First-principles data

According to SevenNet-0 (machine-learned potential), the (0001) surface of Ti3Pb [P63/mmc] (4.7 Å film) has a surface energy γ of 1.10 J/m^2.
According to MACE-MPA-0 (machine-learned potential), the (11-20) surface plane of hexagonal VB2 (6.0 Å thick layer) has a surface energy γ of 3.12 J/m^2.
According to MACE-MPA-0 (machine-learned potential), the (11-20) surface of ZnSiN2 [R-3m] (8.5 Å film) has a surface energy γ of 0.89 J/m^2.
At the MACE-MPA-0 (machine-learned potential) level, the (110) surface plane of WMoGe4 [No. 67] (6.1 Å thick layer) shows a surface energy γ of 1.66 J/m^2.
At the PW91 level, the (010) surface plane of PtNiGe2 [No. 31] (11.2 Å thick layer) (remark: doubtful: it includes the strain energy of another functional's geometry) shows a surface energy γ of 1.45 J/m^2.
According to DFT-PBEsol, the (110) surface plane of IrNi2Au [No. 47] (6.5 Å thick layer) (remark: doubtful: it includes the strain energy of another functional's geometry) has a surface energy γ of 1.94 J/m^2.
At the EAM (force field) level, the (0001) surface plane of PtAu2Cu9 [No. 164] (6.4 Å thick layer) shows a surface energy γ of 1.33 J/m^2.
At the MACE-MPA-0 (machine-learned potential) level, the (11-20) surface plane of Ga5PAs4 [No. 160] (6.0 Å thick layer) shows a surface energy γ of 0.60 J/m^2.
At the DFT-PBEsol level, the (100) surface of LiLaBi2 [P4/nmm] (4.5 Å film) shows a surface energy γ of 0.73 J/m^2.
According to WC, the (100) surface plane of Li4Mg [No. 12] (13.7 Å thick layer) (remark: doubtful: it includes the strain energy of another functional's geometry) has a surface energy γ of 0.57 J/m^2.
According to DFT-PBE, the (10-10) surface of Mg5Ge [R32] (4.7 Å film) has a surface energy γ of 0.69 J/m^2.
According to DFT-PBE, the (0001) surface plane of hcp Cd (5.6 Å thick layer) (remark: doubtful: it includes the strain energy of another functional's geometry) has a surface energy γ of 0.24 J/m^2. In the lab, Cd (phase not stated) shows a mean surface energy of 0.67 J/m² (573 K).
According to PET-OMat-S (machine-learned potential), the (11-20) surface plane of GaAl3As3Bi [No. 160] (8.3 Å thick layer) has a surface energy γ of 0.48 J/m^2.
According to RPBE, the (100) surface of HfSiS [P4/nmm] (5.3 Å film) (remark: doubtful: it includes the strain energy of another functional's geometry) has a surface energy γ of 1.54 J/m^2.
According to r2SCAN+D3(BJ), the (10-10) surface plane of silver subfluoride (Ag2F) (10.2 Å thick layer) (remark: doubtful: it includes the strain energy of another functional's geometry) has a surface energy γ of 1.00 J/m^2.
According to revPBE, the (0001) surface plane of alpha-Gd (5.8 Å thick layer) (remark: doubtful: it includes the strain energy of another functional's geometry) has a surface energy γ of 0.81 J/m^2.
At the DFT (r2SCAN) level, the (010) surface plane of VCoSi [No. 62] (5.3 Å thick layer) shows a surface energy γ of 3.19 J/m^2.
According to DFT-PBEsol, the (10-10) surface plane of wurtzite MgTe (15.8 Å thick layer) has a surface energy γ of 0.33 J/m^2.
At the DFT (r2SCAN) level, the (100) surface plane of LaCuAl3 [No. 107] (6.4 Å thick layer) (remark: doubtful: it includes the strain energy of another functional's geometry) shows a surface energy γ of 1.38 J/m^2.
According to DFT (r2SCAN), the (010) surface plane of W2MoGeSi5 [No. 8] (6.8 Å thick layer) has a surface energy γ of 2.28 J/m^2.
At the DFT-PBE level, the (001) surface plane of pyrite-type PdAs2 (6.0 Å thick layer) (remark: doubtful: it includes the strain energy of another functional's geometry) shows a surface energy γ of 0.80 J/m^2.
According to SevenNet-l3i5 (machine-learned potential), the (110) surface of inverse Heusler Mn2CoSi [F-43m] (7.9 Å film) has a surface energy γ of 2.04 J/m^2.
At the DFT-PBEsol level, the (001) surface plane of PdNiSi2 [No. 11] (11.8 Å thick layer) (remark: doubtful: it includes the strain energy of another functional's geometry) shows a surface energy γ of 2.04 J/m^2.
According to r2SCAN+SOC, the (100) surface plane of Ta2CN [No. 44] (7.4 Å thick layer) (remark: doubtful: it includes the strain energy of another functional's geometry) has a surface energy γ of 3.02 J/m^2.
According to DFT-PBEsol, the (110) surface of fluorite SrF2 [Fm-3m] (10.0 Å film) (remark: doubtful: it includes the strain energy of another functional's geometry) has a surface energy γ of 0.58 J/m^2. Measurements on SrF2 (fluorite, Fm-3m) find a surface energy of 0.356 J/m² (controlled cleavage).
According to DFT-PBEsol, the (11-20) surface plane of CoAl2 [No. 164] (4.1 Å thick layer) has a surface energy γ of 1.76 J/m^2.
According to DFT-PBE, the (11-20) surface plane of CsNaF2 [No. 166] (7.6 Å thick layer) has a surface energy γ of 0.06 J/m^2.
At the DFT-PBEsol level, the (001) surface plane of GeSiO4 [No. 13] (4.7 Å thick layer) (remark: doubtful: it includes the strain energy of another functional's geometry) shows a surface energy γ of 1.40 J/m^2.
According to PBE+U+D3(BJ), the (11-20) surface plane of Cu2InAlO4 [No. 164] (6.2 Å thick layer) (remark: doubtful: it includes the strain energy of another functional's geometry) has a surface energy γ of 1.16 J/m^2.
According to vdW-DF2, the (11-20) surface plane of InGaZnO4 [No. 160] (8.3 Å thick layer) (remark: doubtful: it includes the strain energy of another functional's geometry) has a surface energy γ of 1.10 J/m^2.
At the SevenNet-l3i5 (machine-learned potential) level, the (11-20) surface of In2GaSbAs2 [P3m1] (6.6 Å film) shows a surface energy γ of 0.43 J/m^2.
According to DFT-PBE, the (100) surface of Mg3NP [Pnma] (11.8 Å film) has a surface energy γ of 1.04 J/m^2.